Relaxed structures from a DFT study of a recoiling O atom in InGaZnO4; layered, Ga/Zn-ordered structure, axes b < a < c, bonded to 2 Ga and 2 Zn, 182-atom cell at 0 K, towards that neighbour, 3° from pointing at a bonded neighbour, 82° from the c axis, on a line that passes 0.1 Å from the Ga atom 1.9 Å ahead

They can include metastable forms, forms that only their symmetry keeps from distorting, and reference structures, such as a clean host or a free molecule. Many lattices were held, and may come from another functional. Learned potentials proposed many of the starting structures, and made any amorphous part.

A supercell after a recoil (26 Ga, 26 In, 104 O and 26 Zn atoms), relaxed in r2SCAN:
182
Lattice="-9.5233 -3.3002 -8.601 7.7656 -6.6004 -8.5974 3.7603 -9.9006 8.5998" pbc="T T T"
Zn -0.709 -9.925 -15.935
O -3.649 -8.246 -14.057
O -0.736 -9.914 -13.946
In -2.666 -9.925 -13.042
In 0.228 -8.244 -12.978
In 0.206 -11.54 -12.848
O -4.486 -6.508 -11.956
O 1.173 -13.212 -11.889
O 1.17 -9.865 -11.877
O -1.742 -8.241 -11.924
O 4.032 -8.249 -11.759
O -1.74 -11.487 -11.734
O -5.138 -8.237 -10.136
Ga -1.735 -8.239 -10.087
Zn 1.131 -16.491 -9.923
Zn 1.138 -13.204 -9.907
Zn 1.112 -9.86 -9.883
Zn 1.112 -6.622 -9.868
Zn -4.446 -6.434 -9.944
Ga -1.691 -11.525 -9.795
Ga 4.002 -11.537 -9.798
Ga 4.004 -8.237 -9.813
Ga -7.491 -4.983 -9.834
O 3.111 -13.196 -9.617
O 3.086 -9.885 -9.614
O 3.079 -6.599 -9.612
O 0.128 -14.845 -9.493
O 0.151 -11.539 -9.526
O -2.539 -9.82 -9.518
O 0.004 -8.238 -9.478
O 5.859 -8.217 -9.52
O -2.524 -6.645 -9.537
O -5.624 -4.961 -9.545
O -1.73 -14.826 -7.658
O 4.039 -14.842 -7.664
O 4.025 -8.235 -7.66
O -7.456 -4.985 -7.706
O -1.727 -4.984 -7.656
O 1.062 -13.165 -7.573
O -1.709 -11.485 -7.641
O 4.019 -11.524 -7.644
O 6.79 -9.902 -7.569
O -4.654 -9.846 -7.579
O 1.013 -9.845 -7.569
O -4.659 -6.633 -7.584
O 1.044 -16.49 -7.541
O 1.01 -6.631 -7.539
O 6.819 -6.608 -7.546
Ga 0.138 -14.818 -7.394
Ga 5.88 -8.257 -7.367
Ga -5.602 -4.988 -7.355
Ga 0.132 -4.954 -7.363
Zn 3.022 -16.51 -7.333
Zn -2.725 -13.151 -7.293
Zn 3.028 -13.192 -7.264
Ga 0.153 -11.517 -7.34
Ga 5.874 -11.538 -7.32
Zn 2.983 -9.862 -7.281
Zn -2.633 -9.707 -7.286
Ga -0.05 -8.245 -7.336
Zn -2.636 -6.752 -7.29
Zn 2.996 -6.592 -7.273
Ga -5.651 -8.243 -7.232
O 0.145 -14.785 -5.46
O 5.887 -14.857 -5.39
O 0.156 -11.531 -5.4
O 5.89 -11.542 -5.384
O 0.112 -8.26 -5.379
O 5.883 -8.291 -5.44
O -5.629 -4.957 -5.413
O 0.121 -4.94 -5.429
O 3.021 -16.474 -5.345
O -2.778 -13.183 -5.302
O 2.992 -13.196 -5.277
O -2.753 -9.869 -5.302
O 2.972 -9.889 -5.282
O -5.538 -8.242 -5.33
O -2.761 -6.612 -5.303
O 3.004 -6.563 -5.278
O -2.783 -3.292 -5.298
O 8.702 -9.827 -5.247
In 1.094 -16.463 -4.451
In -7.565 -8.241 -4.413
In 1.075 -6.606 -4.355
In 1.075 -3.272 -4.372
In 6.845 -16.495 -4.268
In -1.791 -14.828 -4.323
In 3.97 -14.848 -4.268
In 1.095 -13.188 -4.27
In -1.782 -11.536 -4.308
In 3.967 -11.542 -4.282
In 3.96 -8.249 -4.301
In -1.803 -4.941 -4.302
In -4.685 -3.298 -4.289
In 6.84 -13.198 -4.245
In -4.657 -9.898 -4.249
In 1.09 -9.888 -4.244
In 6.838 -9.887 -4.23
In -1.795 -8.241 -4.235
In -4.664 -6.586 -4.245
In 4.008 -4.941 -4.19
O 4.922 -16.526 -3.269
O -0.815 -13.186 -3.288
O 4.937 -13.196 -3.26
O -6.591 -9.878 -3.298
O -0.817 -9.905 -3.258
O 4.929 -9.896 -3.256
O 5.03 -6.669 -3.346
O -0.809 -6.568 -3.279
O -0.813 -3.287 -3.309
O 2.039 -14.873 -3.155
O -3.712 -11.551 -3.161
O 7.808 -11.538 -3.153
O -3.731 -4.933 -3.155
O 1.982 -4.939 -3.222
O 7.789 -14.866 -3.129
O 2.044 -11.543 -3.139
O -3.706 -8.245 -3.126
O 2.036 -8.205 -3.133
Ga 1.696 -4.949 -1.402
Zn -0.847 -13.197 -1.301
Zn 4.925 -13.186 -1.277
Zn -0.85 -9.905 -1.277
Zn 4.906 -9.9 -1.271
Zn 5.061 -6.748 -1.341
Zn -0.959 -6.605 -1.298
Zn -0.958 -3.277 -1.328
Ga 7.781 -14.85 -1.195
Ga 2.077 -14.838 -1.211
Ga -3.72 -11.562 -1.223
Ga 2.038 -11.544 -1.197
Ga 7.8 -11.532 -1.22
Ga -3.734 -8.248 -1.19
Ga 2.034 -8.216 -1.188
O -4.639 -13.216 -1.024
O 1.13 -13.209 -1.017
O 6.886 -13.18 -1.015
O -4.655 -9.912 -1.016
O 1.131 -9.885 -1.009
O 6.893 -9.865 -1.009
O 1.005 -6.6 -0.954
O 1.005 -3.291 -0.99
O 3.917 -14.836 -0.899
O 9.652 -14.845 -0.909
O -1.866 -11.558 -0.91
O 3.894 -11.547 -0.893
O -1.883 -8.271 -0.905
O 3.901 -8.223 -0.912
O -1.913 -4.939 -0.92
O 3.329 -4.95 -0.551
O 7.789 -14.852 0.909
O -3.707 -11.558 0.932
O 2.036 -11.554 0.941
O 2.063 -8.219 0.926
O -0.945 -13.223 1.027
O -0.941 -9.897 1.042
O 4.816 -9.87 1.032
O 4.816 -13.192 1.069
O -0.997 -6.593 1.06
Ga 9.652 -14.85 1.206
Ga -1.848 -11.562 1.226
Ga 3.9 -11.53 1.23
Ga 3.93 -8.194 1.249
Zn 1.027 -13.227 1.319
Zn 6.798 -13.195 1.33
Zn 1.042 -9.879 1.317
Ga -1.874 -8.257 1.268
Zn 0.981 -6.594 1.334
Zn 0.997 -3.288 1.35
O 1.991 -4.944 1.42
O -1.847 -11.548 3.169
O 3.887 -11.517 3.17
O 3.905 -8.222 3.187
O 6.773 -13.215 3.32
O 0.982 -9.889 3.307
O 0.938 -6.65 3.341
In 1.953 -11.538 4.302
In 4.847 -9.886 4.305
In 1.962 -8.244 4.328
O 2.949 -9.894 5.312
O 5.79 -11.565 5.427
Zn 2.911 -9.889 7.292
